First-principles data

Within DFT-r2SCAN, S at the Σ9 (114)[1-10] symmetric tilt grain boundary in bcc W (interstitial, 4.69 solute atoms per nm²) (remark: the solute changed the boundary's structure) is found to have a minimum S–W separation of 2.32 Å, a Bader-analysis charge state of the sulfur solute (negative = electrons gained) of -1.27 e and a normal expansion relative to the clean grain boundary of 0.42 Å.